- LuAlSi (Cmcm): DFT-r2SCAN (remark: not checked against measurements) combined area of the spin-up and spin-down Fermi surfaces 16.5 Å⁻², Fermi velocity averaged over the Fermi surface 7.77 ×10⁵ m/s, N(EF) 0.262 states/(eV atom)